Computed values

Formula	Method	Remark	Site-exchange rate per path with a top-layer atom, 25 °C [s⁻¹]	Site-exchange rate per path with a top-layer atom, 100 °C [s⁻¹]	Site-exchange rate per path with a top-layer atom, 250 °C [s⁻¹]	Site-exchange rate per path with a top-layer atom, 400 °C [s⁻¹]
a single W adatom on Cu(100) with Mg in a quarter of its top layer	transition-state theory on RPBE with r2SCAN+rVV10's prefactor	not checked against measurements; the adatom is metastable, as it's lower once it enters or rearranges the surface; functionals disagree on its spin; the added element's arrangement is assumed; the prefactor is assumed, and may be tenfold off	480000	1.1e+07	4e+08	2.9e+09
a single Al adatom on Al(111) with Ag in a quarter of its top layer	transition-state theory on PBEsol with r2SCAN+rVV10's prefactor	not checked against measurements; the added element's arrangement is assumed; the prefactor is assumed, and may be tenfold off	240000	6.9e+06	3.2e+08	2.7e+09